First-principles data

| Crystal | Symmetry | Case | Method | Maximum n-type thermoelectric figure of merit at 600 K (κ$_{L}$ scaled from 300 K) |
|---|---|---|---|---|
| ordered Rb₀.₅Na₀.₅AlBiSb₃ | Pmn2₁ | temperature: 300 | derived from AMSET without the carriers' screening of phonons (r2SCAN's bands fitted to HSE06's, with spin-orbit coupling), and from the phonons' Boltzmann equation (r2SCAN+rVV10) | 1.75 |
| Ag2MgSiTe4 | I-42m | temperature: 300 | derived from AMSET without the carriers' screening of phonons (r2SCAN's bands fitted to HSE06's, with spin-orbit coupling), and from the phonons' Boltzmann equation (r2SCAN+rVV10) | 0.71 |
| Pb$_{4}$Se$_{5}$Sr | R$\bar{3}$m | - | derived from AMSET without the carriers' screening of phonons (r2SCAN's bands fitted to HSE06's, with spin-orbit coupling), and from the phonons' Boltzmann equation (r2SCAN+rVV10) | 0.22 |
| CaPb$_{4}$Se$_{5}$ | I4/m | temperature: 600, bands: hse06, carriers: electrons, doping: 19 | derived from AMSET without the carriers' screening of phonons (r2SCAN's bands fitted to HSE06's, with spin-orbit coupling), and from the phonons' Boltzmann equation (r2SCAN+rVV10) | 0.72 |
| Ag$_{2}$MgSe$_{4}$Si | I$\bar{4}$2m | - | derived from AMSET without the carriers' screening of phonons (r2SCAN's bands fitted to HSE06's, with spin-orbit coupling), and from the phonons' Boltzmann equation (r2SCAN+rVV10) | 0.54 |
| KSbSn | P6$_{3}$mc | temperature: 300 | derived from AMSET without the carriers' screening of phonons (r2SCAN's bands fitted to HSE06's, with spin-orbit coupling), and from the phonons' Boltzmann equation (r2SCAN+rVV10) | 1.29 |
| BaTe$_{3}$Zr | Pnma | temperature: 300 | derived from AMSET without the carriers' screening of phonons (r2SCAN's bands fitted to HSE06's, with spin-orbit coupling), and from the phonons' Boltzmann equation (r2SCAN+rVV10) | 1.03 |
| As$_{16}$Hg$_{3}$Mg | P1 | temperature: 300 | derived from AMSET without the carriers' screening of phonons (r2SCAN's bands fitted to HSE06's, with spin-orbit coupling), and from the phonons' Boltzmann equation (r2SCAN) | 1.78 |
| orthorhombic perovskite BaHfS$_{3}$ | - | temperature: 300 | derived from AMSET without the carriers' screening of phonons (r2SCAN's bands fitted to HSE06's, with spin-orbit coupling), and from the phonons' Boltzmann equation (r2SCAN+rVV10) | 0.46 |
| Cs$_{2}$NaSb$_{3}$Sn$_{3}$ | P3m1 | temperature: 300 | derived from AMSET without the carriers' screening of phonons (r2SCAN's bands fitted to HSE06's, with spin-orbit coupling), and from the phonons' Boltzmann equation (r2SCAN+rVV10) | 1.85 |
| AlGaTe$_{2}$ | R3m | temperature: 300 | derived from AMSET without the carriers' screening of phonons (r2SCAN's bands fitted to HSE06's, with spin-orbit coupling), and from the phonons' Boltzmann equation (r2SCAN+rVV10) | 0.22 |
| Co$_{4}$LaSb$_{9}$Sn$_{3}$ | R3 | temperature: 300 | derived from AMSET without the carriers' screening of phonons (r2SCAN's bands fitted to HSE06's, with spin-orbit coupling), and from the phonons' Boltzmann equation (r2SCAN+rVV10) | 1.26 |
| CsNaSn2Sb2 | P3m1 | temperature: 300 | derived from AMSET without the carriers' screening of phonons (r2SCAN's bands fitted to HSE06's, with spin-orbit coupling), and from the phonons' Boltzmann equation (r2SCAN+rVV10) | 1.97 |
| BiSSbSe$_{3}$ | Cm | temperature: 600, bands: hse06, carriers: electrons, doping: 19 | derived from AMSET without the carriers' screening of phonons (r2SCAN's bands fitted to HSE06's, with spin-orbit coupling), and from the phonons' Boltzmann equation (r2SCAN+rVV10) | 0.8 |
| AuInTi | F$\bar{4}$3m | temperature: 300 | derived from AMSET without the carriers' screening of phonons (r2SCAN's bands fitted to HSE06's, with spin-orbit coupling), and from the phonons' Boltzmann equation (r2SCAN) | 0.55 |
| ScSeTe$_{3}$Y | P$\bar{1}$ | temperature: 600, bands: hse06, carriers: electrons, doping: 19 | derived from AMSET without the carriers' screening of phonons (r2SCAN's bands fitted to HSE06's, with spin-orbit coupling), and from the phonons' Boltzmann equation (r2SCAN) | 1.64 |